Calculated properties

Compound & Space group & System & Method & Remark & A$_{iso}$(⁶⁹Ga) [MHz] & Dipolar hyperfine coupling T(⁶⁹Ga) (A∥ = A$_{iso}$ + 2T) [MHz] \\
\hline
wurtzite gallium nitride & P6$_{3}$mc, No. 186 & (Ca$_{Ga}$ + F$_{N}$) complex, charge 0, spin 1/2, about C1 symmetry, nucleus: Ga with 3 N at 1.96 Å, with the most spin & PBEsol on HSE06 geometries & this charge is never the stable one; the isotropic part lacks core polarization & 1835 & 83.9 \\
β-gallium oxide & - & (Li$_{Ga}$ + V$_{O}$) complex, charge +1, spin 1/2, on the Ga site with 4 O at a mean 1.84 Å and the O site with 3 Ga at a mean 1.91 Å, about C1 symmetry, nucleus: Ga with 4 O at 1.83 to 1.89 Å, 1.89 Å from the atom with the most spin & r²SCAN on HSE06 geometries & the isotropic part lacks core polarization; in a test radical the isotropic part was over 25% off the all-electron value & -76.7 & 1.46 \\